Computed values

compound & system & theory & remark & result \\
\hline
reaction ZrI* + H* → Zr* + HI* on Si-terminated ZrSi2(021) (axes c < a < b) & - & RPBE//rev-vdW-DF2 & this method puts whole depositions too far uphill & ΔE of reaction with adsorbates at infinite separation 2.52 eV \\
Rh(111) clean surface & reaction AlMe2(OiPr) → AlMe(OiPr)* + Me* (dissociative adsorption), A = 0.99 nm² per surface cell & rev-vdW-DF2//r2SCAN+rVV10 & not checked against measurements; its electronic state is in doubt; r2SCAN+rVV10's magnetism here may be an artefact & energy of reaction, from isolated reactants to product -2.33 eV; ΔE$_{rxn}$ from the separated reactants to the product, at the most favourable site found -2.44 eV \\
SiI$_2$CH$_2$CHCH$_2$* dissociation into CH$_2$CHCH$_2$* and SiI$_2$* on the Co/Si-terminated CoSi$_2$(110) surface & - & rev-vdW-DF2 & not checked against measurements; an adsorbate has partly split & ΔE of reaction with adsorbates at infinite separation 0.41 eV \\
CH$_3$C(CH$_2$)CH$_3$* → CH$_3$C(CH$_2$)CH$_2$* + H* on the Al-terminated NiAl(100) surface & - & rev-vdW-DF2 & not checked against measurements & ΔE of reaction with adsorbates at infinite separation -0.38 eV \\